| crystal | symmetry | system | method | remark | result |
|---|---|---|---|---|---|
| PdBi₂MnO₆ | R3 | - | LC-ωPBE | not the ground state | calculated largest spacing between adjacent energy levels near the Fermi level 6.797 eV; calculated highest occupied to lowest unoccupied eigenvalue gap 6.797 eV; highest spin moment of any atom 2.799 μB |
| Sc₆Al₂CN | I4/mmm | Co replacing Al, 1 in every 6 substituted | r²SCAN | - | density of states within about 0.4 eV of the Fermi energy 0.410 states/eV per atom; spin polarization near E_F -2.46 %; total spin moment per cell 1.942 μB; highest spin moment of any atom 2.091 μB |
| Ti₂CoCu | P4mm | (110) slab, t_film = 8.6 Å | r²SCAN | doubtful | γ_surf 2.0 J/m^2 |
| potassium orthostannate | P1̄ | Ca replacing K (site 4 of 4), 1 in every 16 substituted | r²SCAN | - | ΔE_sub -1.0 eV |